Simulation summary

Sc5SbTe4 [I4/m, No. 87]
functional: r2SCAN+rVV10
formation energy: -1.27 eV/atom

Sm-Pd-Ga compound SmPdGa [Pnma, No. 62]
functional: isotropic Eliashberg theory in r2SCAN
superconducting temperature by isotropic Eliashberg theory in r2SCAN: 1.5 K

SrZn2O3 (strontium zinc oxide) [Cmc21, No. 36]
functional: HSEsol
formation energy: -2.01 eV/atom

Li4ReO5 (lithium rhenium oxide) [I4/m, No. 87]
functional: DFT (r2SCAN)
density: 5.65 g/cm³
energy above competing phases: 33 meV/atom
cohesive energy: 4.88 eV/atom
states at Fermi level: 0.09 per eV per atom